Simulation summary

cubic AlNbO4 (space group F-43m) was studied in PBEsol (remark: doubtful), where its harmonic average of the effective mass of holes over crystal directions equals 2.350 m0.

Within PBEsol, CsYTe2 (space group R3m) is found to have a min. optical phonon freq. at Γ (imag. as negative) of 53.67 cm^-1, a one-third of the trace of the high-frequency dielectric tensor of 6.857 and an orientationally averaged refractive index in the long-wavelength limit of 2.619.

Within HSE06, tetragonal Cd2SiS4 (space group I-42m) (+3% [100] uniaxial strain, lateral dimensions fixed) is found to have a calculated band gap Eg of 3.04 eV.

Within SevenNet-0 (machine-learned potential), tetragonal Ti3W2Ru (space group P4/mmm) is found to have an elastic modulus C44 of 38.47 GPa, a VRH Poisson's ratio of 0.406, a longitudinal acoustic velocity (polycrystalline average) of 4.997 km/s, a shear sound speed (polycrystalline) of 1.985 km/s and a Debye temperature from elastic constants of 268.9 K.

Within LDA, Sc3InB4 (space group Pmmm) is found to have a formation energy from the elements of -0.77 eV/atom.

Within PET-MAD-S 1.6+D3(BJ) (machine-learned potential), rhombohedral Bi3InS6 (space group R3m) ((0001) biaxial strain, ε = +1.5%) is found to have a min. optical phonon freq. at Γ (imag. as negative) of 20.09 cm^-1.

Within HSE12, rhombohedral PbZn3Se3Te (space group R3m) (in the unit cell of CdZn3Se3Te) is found to have a calculated band gap Eg of 1.71 eV.

Within PBEsol+U+SOC, beta-Co2As2O7 (space group C2/m) (at 10 GPa) is found to have a maximum local spin moment of 2.734 Bohr magnetons and a highest atom-resolved orbital moment mL in absolute value of 0.159 Bohr magnetons.